- SrO2, (100) film, about 10 Å thick: HISS computed band gap 4.81 eV